First-principles data

According to MS2, TiHfGa₆ in #123 has a ΔHf of -0.41 eV per atom.
According to hybrid DFT (HSE06), Ti3Si4C7 in R3m has a ΔHf of -0.21 eV per atom.
At the r²SCAN+D3(BJ)-ATM+SOC level, Ce₂N₂Se in #164 (remark: doubtful: it includes the strain energy of another functional's geometry) shows a ΔHf of -1.93 eV per atom.
At the hybrid DFT (HSE06) level, YCu₃Al₂ in #65 shows a ΔHf of -0.44 eV per atom.
At the PET-MAD-S 1.6+D3(BJ) (machine-learned potential) level, LuIn₂Ga₂N₅ in #44 shows a ΔHf of -0.64 eV per atom.
According to DFT-PBEsol, MgSn2Te3 in P-3m1 has a ΔHf of -0.45 eV per atom.
According to DFT (r2SCAN), Ga₃Al₄P₆As in #160 has a ΔHf of -0.64 eV per atom.
According to DFT (r2SCAN), Ba₄AsBiO in #107 has a ΔHf of -1.75 eV per atom.